Simulation summary

Compound	Symmetry	System	Method	Tensile surface stress τ averaged over in-plane directions [N/m]
YB2C2	P4/mbm	(100) surface, ending in half a plane of Y over B	r2SCAN	0.1
Mn2Fe21B6	Fm-3m	(111) surface, ending in 3 Fe over 3 Fe and 3 B	r2SCAN	1.5
trigonal Mg3Au(0001) slab	P-3c1, #165	terminated by 3 Mg over Mg	r2SCAN	1.3
NdNiAl4	Cmcm	(112) surface, ending in Al over Ni	r2SCAN	1.3
C26H28CdN4O8	P-1	(-111) surface, ending in H over H (out of C3H), C, HO (out of H2O2N), H (out of CH3), CH2 (out of CH3), H, HO, HON (out of H2O2N), CH, H, CH2, 3 C (out of C3H), N, C3H and 3 C	r2SCAN+rVV10	0.0
hexagonal GaVO3(0001) slab	P63/mmc, #194	terminated by half a plane of GaO over O	r2SCAN+U	5.5
In7AlP8	F-43m	(100) surface, ending in half a plane of In over 4 P	r2SCAN+rVV10	0.1
hexagonal cesium magnesium bromide(10-10) slab	P63/mmc, #194	terminated by CsBr over 2 Br	r2SCAN+rVV10	0.0